Crystal; System; Method; Al 2p3/2 relative binding energy (substrate line set to zero) [eV]
clean α-Al₂O₃(0001) slab; "surface Al atom (bonded to 3 O, and to N of the adsorbate; 0.3 Å above the adsorbate-free surface's top heavy atom) beside intact adsorbed HNEt2, 0.73 nm⁻² coverage"; HSE06 ΔSCF on r2SCAN+rVV10 geometries; -0.45